Simulation summary

Within LDA, SnGeF8 (C2/m) (-1% uniaxial strain along [010]) is found to have a volume of 11.4 Å³/atom.
Within MACE-MPA-0 (machine-learned potential), La2ScAlO6 (Fm-3m) is found to have a volume of 12.1 Å³/atom.